When positive charge carriers (holes) in cesium hexachloroplumbate(IV) in Fm-3m, No. 225 is calculated with HSE06 + spin-orbit coupling, the S (600 K, doping 1e+18 cm⁻³) is 849 uV/K, the S (600 K, doping 1e+19 cm⁻³) is 651 uV/K, the S (600 K, doping 1e+20 cm⁻³) is 453 uV/K and the S (600 K, doping 1e+21 cm⁻³) is 258 uV/K.
When TiCoIrIn in F-43m, No. 216 is calculated with r²SCAN + spin-orbit coupling, the orbital magnetic moment of cobalt with spins along c is 0.039 μ_B, the orbital magnetic moment of iridium with spins along c is 0.030 μ_B, the Co orbital magnetic moment (spin quantization axis along a) is 0.040 μ_B and the Ir orbital magnetic moment (spin quantization axis along a) is 0.013 μ_B.